Computed values

| compound | space group | case | method | remark | ω_max(Γ) [cm⁻¹] |
|---|---|---|---|---|---|
| W7Al | Cmmm | - | DFT-PBEsol | without LO-TO splitting | 352 |
| BiSbSeTe2 | R3m | +2.4% biaxial strain in the (0001) plane | PBE+D3(BJ) | without LO-TO splitting | 162 |